DFT results

- orthorhombic NdAgAs2 in Pnma: r²SCAN absorption cross section per unit volume of a small sphere in water from 400 to 700 nm 11 μm²/μm³, absorption cross section per unit volume of a small sphere in water from 700 to 1350 nm 3.5 μm²/μm³
- tetragonal LaAu2Ge3 in I4/mmm: r²SCAN absorption cross section per unit volume of a small sphere in water from 400 to 700 nm 13 μm²/μm³, absorption cross section per unit volume of a small sphere in water from 700 to 1350 nm 5.6 μm²/μm³
- cubic Ca5B3N6 in Im-3m: r²SCAN absorption cross section per unit volume of a small sphere in water from 400 to 700 nm 3.2 μm²/μm³, absorption cross section per unit volume of a small sphere in water from 700 to 1350 nm 17 μm²/μm³
- TiAgIn2 in P4/mmm: r²SCAN absorption cross section per unit volume of a small sphere in water from 400 to 700 nm 8.9 μm²/μm³, absorption cross section per unit volume of a small sphere in water from 700 to 1350 nm 4.5 μm²/μm³
- monoclinic Sc6SnGe2S3 in C2/m: r²SCAN absorption cross section per unit volume of a small sphere in water from 400 to 700 nm 18 μm²/μm³, absorption cross section per unit volume of a small sphere in water from 700 to 1350 nm 6.9 μm²/μm³
- orthorhombic Ag5Au6Bi in Immm: r²SCAN absorption cross section per unit volume of a small sphere in water from 400 to 700 nm 22 μm²/μm³, absorption cross section per unit volume of a small sphere in water from 700 to 1350 nm 2.5 μm²/μm³
- rhombohedral La8Bi3Te4Se in R-3m: r2SCAN+rVV10 absorption cross section per unit volume of a small sphere in water from 400 to 700 nm 12 μm²/μm³, absorption cross section per unit volume of a small sphere in water from 700 to 1350 nm 17 μm²/μm³
- orthorhombic TiPt2Au in Pmmn: r²SCAN absorption cross section per unit volume of a small sphere in water from 400 to 700 nm 9.0 μm²/μm³, absorption cross section per unit volume of a small sphere in water from 700 to 1350 nm 3.6 μm²/μm³
- tetragonal LaAu2 in I4_1/amd: r²SCAN absorption cross section per unit volume of a small sphere in water from 400 to 700 nm 27 μm²/μm³, absorption cross section per unit volume of a small sphere in water from 700 to 1350 nm 7.8 μm²/μm³
- ScMnAl5 in P4/mmm: r²SCAN absorption cross section per unit volume of a small sphere in water from 400 to 700 nm 14 μm²/μm³, absorption cross section per unit volume of a small sphere in water from 700 to 1350 nm 4.6 μm²/μm³
- monoclinic SrMg3Zn2 in C2/m: r²SCAN absorption cross section per unit volume of a small sphere in water from 400 to 700 nm 18 μm²/μm³, absorption cross section per unit volume of a small sphere in water from 700 to 1350 nm 3.7 μm²/μm³
- orthorhombic HfRhAl in Pnma: r²SCAN absorption cross section per unit volume of a small sphere in water from 400 to 700 nm 14 μm²/μm³, absorption cross section per unit volume of a small sphere in water from 700 to 1350 nm 4.1 μm²/μm³
- orthorhombic AgAu5Al4 in Immm: r²SCAN absorption cross section per unit volume of a small sphere in water from 400 to 700 nm 14 μm²/μm³, absorption cross section per unit volume of a small sphere in water from 700 to 1350 nm 3.8 μm²/μm³
- tetragonal Rh4Zn2InGa in P4/mmm: r²SCAN absorption cross section per unit volume of a small sphere in water from 400 to 700 nm 18 μm²/μm³, absorption cross section per unit volume of a small sphere in water from 700 to 1350 nm 7.5 μm²/μm³
- orthorhombic MgRuB in Cmcm: r²SCAN absorption cross section per unit volume of a small sphere in water from 400 to 700 nm 14 μm²/μm³, absorption cross section per unit volume of a small sphere in water from 700 to 1350 nm 11 μm²/μm³
- orthorhombic BaSrGaGe in Amm2: r²SCAN absorption cross section per unit volume of a small sphere in water from 400 to 700 nm 15 μm²/μm³, absorption cross section per unit volume of a small sphere in water from 700 to 1350 nm 5.3 μm²/μm³
- Ti2SbSe6 in C2/m: r2SCAN+rVV10 absorption cross section per unit volume of a small sphere in water from 400 to 700 nm 11 μm²/μm³, absorption cross section per unit volume of a small sphere in water from 700 to 1350 nm 6.7 μm²/μm³
- cubic Ni4PdAu in F-43m: r²SCAN absorption cross section per unit volume of a small sphere in water from 400 to 700 nm 17 μm²/μm³, absorption cross section per unit volume of a small sphere in water from 700 to 1350 nm 4.2 μm²/μm³
- orthorhombic ZrZn2Ga3 in Cmmm: r²SCAN absorption cross section per unit volume of a small sphere in water from 400 to 700 nm 7.9 μm²/μm³, absorption cross section per unit volume of a small sphere in water from 700 to 1350 nm 3.5 μm²/μm³
- orthorhombic Mo2IrPt in Pmmm: r²SCAN absorption cross section per unit volume of a small sphere in water from 400 to 700 nm 7.5 μm²/μm³, absorption cross section per unit volume of a small sphere in water from 700 to 1350 nm 3.0 μm²/μm³
- Y6SnSi2Te3 in C2/m: r2SCAN+rVV10 absorption cross section per unit volume of a small sphere in water from 400 to 700 nm 15 μm²/μm³, absorption cross section per unit volume of a small sphere in water from 700 to 1350 nm 6.1 μm²/μm³
- orthorhombic ScSe2S in Cmcm: r2SCAN+rVV10 absorption cross section per unit volume of a small sphere in water from 400 to 700 nm 19 μm²/μm³, absorption cross section per unit volume of a small sphere in water from 700 to 1350 nm 0.81 μm²/μm³
- Ti2Cu3Ga3 in Pmmm: r²SCAN absorption cross section per unit volume of a small sphere in water from 400 to 700 nm 14 μm²/μm³, absorption cross section per unit volume of a small sphere in water from 700 to 1350 nm 7.8 μm²/μm³
- orthorhombic BaAg2GeTe4 in I222: r2SCAN+rVV10 absorption cross section per unit volume of a small sphere in water from 400 to 700 nm 8.0 μm²/μm³, absorption cross section per unit volume of a small sphere in water from 700 to 1350 nm 0.95 μm²/μm³
- La3Ag2In9 in Immm: r²SCAN absorption cross section per unit volume of a small sphere in water from 400 to 700 nm 13 μm²/μm³, absorption cross section per unit volume of a small sphere in water from 700 to 1350 nm 4.3 μm²/μm³
- tetragonal SrAu3Ge in P4/nmm: r²SCAN absorption cross section per unit volume of a small sphere in water from 400 to 700 nm 24 μm²/μm³, absorption cross section per unit volume of a small sphere in water from 700 to 1350 nm 6.3 μm²/μm³
- orthorhombic RhPd3Zn4 in Pmmm: r²SCAN absorption cross section per unit volume of a small sphere in water from 400 to 700 nm 20 μm²/μm³, absorption cross section per unit volume of a small sphere in water from 700 to 1350 nm 6.0 μm²/μm³
- hexagonal La3NiAl5 in P-62m: r²SCAN absorption cross section per unit volume of a small sphere in water from 400 to 700 nm 13 μm²/μm³, absorption cross section per unit volume of a small sphere in water from 700 to 1350 nm 4.2 μm²/μm³
- trigonal Hf2Pd4In3 in P-3m1: r²SCAN absorption cross section per unit volume of a small sphere in water from 400 to 700 nm 15 μm²/μm³, absorption cross section per unit volume of a small sphere in water from 700 to 1350 nm 6.3 μm²/μm³
- trigonal YAgGa2Al2 in P-3m1: r²SCAN absorption cross section per unit volume of a small sphere in water from 400 to 700 nm 11 μm²/μm³, absorption cross section per unit volume of a small sphere in water from 700 to 1350 nm 3.9 μm²/μm³
- rhombohedral Sc4MgRuGa2 in R-3m: r²SCAN absorption cross section per unit volume of a small sphere in water from 400 to 700 nm 14 μm²/μm³, absorption cross section per unit volume of a small sphere in water from 700 to 1350 nm 5.5 μm²/μm³
- orthorhombic Ba8Pd3Au2 in Cmmm: r²SCAN absorption cross section per unit volume of a small sphere in water from 400 to 700 nm 29 μm²/μm³, absorption cross section per unit volume of a small sphere in water from 700 to 1350 nm 10 μm²/μm³